DFT results

formula	space group	case	method	remark	result
Li$_2$CrF$_4$	C2/m	-	r2SCAN+U	-	volume 11.4 Å³ per atom
CdSb$_2$	Pna2$_1$	temperature: 900, bands: hse06, carriers: electrons, doping: 19	perturbation theory (r2SCAN)	-	electronic permittivity, as AMSET was given it 12.1
BaZn$_2$As$_2$	P$\bar{3}$m1	-	r²SCAN	-	net moment 0.00 μB per atom
TaOBr$_3$	P2$_1$/m	-	GGA-PBEsol	-	bulk modulus 12 GPa
CoCuAl$_3$	P3m1	spin-orbit: if heavy	r²SCAN	-	resistivity at 300 K of a square wire 8 nm wide in r2SCAN, with any correction for spin-orbit coupling 20.0 μΩ cm
ordered Sn$_{0.375}$Ge$_{0.5}$Si$_{0.125}$	Pmn2$_1$	-	r2SCAN+rVV10	without scattering by electrons	lattice thermal conductivity along a at 300 K by the Boltzmann equation in r2SCAN 22.83 W/(m K); lattice thermal conductivity along b at 300 K by the Boltzmann equation in r2SCAN 20.91 W/(m K); lattice thermal conductivity along c at 300 K by the Boltzmann equation in r2SCAN 19.83 W/(m K); mean lattice thermal conductivity with one isotope of each element at 300 K by the Boltzmann equation in r2SCAN 22.63 W/(m K); lattice thermal conductivity in its best direction at 300 K by the Boltzmann equation in r2SCAN 22.83 W/(m K)
KGaAl$_2$SnP$_4$	R3m	-	r2SCAN+rVV10	-	lattice thermal conductivity along a at 300 K by the Boltzmann equation in r2SCAN 13.75 W/(m K); lattice thermal conductivity along b at 300 K by the Boltzmann equation in r2SCAN 13.75 W/(m K); lattice thermal conductivity along c at 300 K by the Boltzmann equation in r2SCAN 2.18 W/(m K); free path beyond which half of the heat is carried at 300 K by the Boltzmann equation in r2SCAN 37.9 nm; mean lattice thermal conductivity with one isotope of each element at 300 K by the Boltzmann equation in r2SCAN 10.30 W/(m K); share of the heat-carrying phonons' scattering that is by four-phonon collisions at 300 K by the Boltzmann equation in r2SCAN 10.7 %
NiReO$_4$	P2/c	-	r²SCAN	-	density 8.21 g/cm³; energy above competing phases 28 meV/atom; cohesive energy 5.47 eV/atom; states at Fermi level 0.30 per eV per atom